compound & symmetry & case & functional & result \\
\hline
cubic Al3 Au4 Sn1 & Im-3m & - & PET-OMat-S (machine-learned potential) & softest optical mode frequency at q = 0 (negative if unstable) -53.96 cm-1 \\
tetragonal Al2 Fe1 Ir2 Pd1 Ti2 & P-4m2 & +1% biaxial strain in the (001) plane & DFT (PBEsol) & softest optical mode frequency at q = 0 (negative if unstable) 97.66 cm-1 \\
tetragonal ordered Mg0.5Cd0.5SnP2 & I-4 & - & r2SCAN meta-GGA & softest optical mode frequency at q = 0 (negative if unstable) 72.54 cm-1; ε∞ (isotropic average) 9.223; n_avg (long-wavelength limit, mean over directions) 3.037 \\
trigonal As2 C2 Mo1 Ti3 & P3m1 & - & PET-OMat-S (machine-learned potential) & softest optical mode frequency at q = 0 (negative if unstable) 114.0 cm-1 \\
trigonal Cd1 Hg3 S6 Zn2 & P3m1 & - & PET-MAD-S 1.6 (machine-learned potential) & softest optical mode frequency at q = 0 (negative if unstable) 18.86 cm-1; direction-averaged lattice contribution to the thermal conductivity at room temperature 0.878 W/m·K; basal-plane (⊥ c) lattice thermal conductivity at room temperature 1.062 W/m·K; κL,c(300 K) 0.510 W/m·K; κl,avg (300 K, no isotope scattering) 0.888 W/m·K \\
rhombohedral Be1 Cl6 Ge1 K2 & R3 & - & PET-OMat-S (machine-learned potential) & softest optical mode frequency at q = 0 (negative if unstable) 29.21 cm-1 \\
tetragonal Al2 Ca1 Te4 & P4/nbm & - & r2SCAN meta-GGA & softest optical mode frequency at q = 0 (negative if unstable) 42.88 cm-1; ε∞ (isotropic average) 6.960; n_avg (long-wavelength limit, mean over directions) 2.638 \\
Hf4TiS6Se4 & P3m1 & -1% uniaxial strain along [1-100] & r²SCAN+D3(BJ) & softest optical mode frequency at q = 0 (negative if unstable) 12.96 cm-1 \\
scheelite-type CaMoO4 & - & - & r2SCAN meta-GGA & softest optical mode frequency at q = 0 (negative if unstable) 113.3 cm-1 \\
cubic Fe1 Ga1 Mn2 & F-43m & -3% biaxial strain in the (001) plane & PET-OMat-S (machine-learned potential) & softest optical mode frequency at q = 0 (negative if unstable) 182.6 cm-1 \\
orthorhombic Ca1 Cu1 In2 & Cmcm & at 1 GPa & PET-OMat-S (machine-learned potential) & softest optical mode frequency at q = 0 (negative if unstable) 66.20 cm-1 \\
cubic Ca4 Pt1 & Pm-3m & on the lattice of Ca4Ni & HISS & softest optical mode frequency at q = 0 (negative if unstable) 53.01 cm-1 \\
monoclinic Cd1 K2 S4 Sn1 & C2 & +0.8% uniaxial strain along [010] & DFT (PBEsol) & softest optical mode frequency at q = 0 (negative if unstable) 56.32 cm-1; ε∞ (isotropic average) 4.688; n_avg (long-wavelength limit, mean over directions) 2.165 \\
orthorhombic Mo2 Si4 Ta1 Ti1 & Pmm2 & - & r2SCAN meta-GGA & softest optical mode frequency at q = 0 (negative if unstable) 55.40 cm-1 \\
Li2SnS3 & Imm2 & - & DFT (PBEsol) & softest optical mode frequency at q = 0 (negative if unstable) 79.15 cm-1; ε∞ (isotropic average) 4.983; direction-averaged lattice contribution to the thermal conductivity at room temperature 8.313 W/m·K; κl,avg (300 K, no isotope scattering) 8.541 W/m·K; n_avg (long-wavelength limit, mean over directions) 2.232 \\
rhombohedral Ag6 O6 Te1 & R-3 & - & MACE-MPA-0 (machine-learned potential) & softest optical mode frequency at q = 0 (negative if unstable) 37.60 cm-1 \\
tetragonal N2 Ta1 Zn1 & I41/amd & - & HSE06 hybrid DFT & softest optical mode frequency at q = 0 (negative if unstable) 97.51 cm-1 \\
tetragonal Au1 Ni2 W1 & P4/mmm & - & DFT (PBEsol) & softest optical mode frequency at q = 0 (negative if unstable) 80.79 cm-1; basal-plane ρe-ph at room temperature 8.275 uOhm cm; c-axis resistivity due to electron-phonon scattering at room temperature 9.483 uOhm cm; λep 0.259; mean free path le of conduction electrons at room temperature 11.89 nm \\
In3GaP3Sb & Pmm2 & - & r2SCAN meta-GGA & softest optical mode frequency at q = 0 (negative if unstable) 45.33 cm-1; direction-averaged lattice contribution to the thermal conductivity at room temperature 13.94 W/m·K; κl,avg (300 K, no isotope scattering) 14.05 W/m·K \\
HfNi6Sb & P4/mmm & - & PET-OMat-S (machine-learned potential) & softest optical mode frequency at q = 0 (negative if unstable) 105.7 cm-1 \\
hexagonal Ba1 Mg1 Se2 & P63/mmc & - & SG4 & softest optical mode frequency at q = 0 (negative if unstable) 48.88 cm-1 \\
monoclinic Cu2 S4 Si1 Zn1 & Pc & +1.2% biaxial strain in the (100) plane & DFT (PBEsol) & softest optical mode frequency at q = 0 (negative if unstable) 68.59 cm-1; ε∞ (isotropic average) 7.773; n_avg (long-wavelength limit, mean over directions) 2.788 \\
cubic F1 O4 Rb3 Se1 & P-43m & - & r2SCAN meta-GGA & softest optical mode frequency at q = 0 (negative if unstable) 27.07 cm-1 \\
tetragonal As1 Ge1 Ru2 Sr1 & I4mm & - & HISS & softest optical mode frequency at q = 0 (negative if unstable) 120.4 cm-1 \\